Computed values

Compound & Case & Functional & Remark & Mo 3d5/2 core-level binding energy relative to EF (calibrated against one experimental peak) [eV] & Mo 3d5/2 BE shift from the substrate signal [eV] \\
\hline
adsorbate-free Mo(110) & surface Mo atom (bonded to 10 Mo, and to O and Mo of the adsorbate; level with the adsorbate-free surface's top heavy atom; one of 2 alike) beside reacted MoO2Cl2 (split into ClMo (on Mo), 2 × O (on Mo) and Cl (on Mo)), coverage 0.89 per nm² & PBEsol ΔSCF on r²SCAN+rVV10 geometries & its lab check passed, but had no case like this; other products may be lower & 227.64 & -0.26 \\